Simulation summary

| Compound | Space group | System | Method | Work function [eV] |
|---|---|---|---|---|
| WMoN2 | Imm2, No. 44 | (100) face, film thickness 5.7 Å | rev-vdW-DF2 | 4.65 |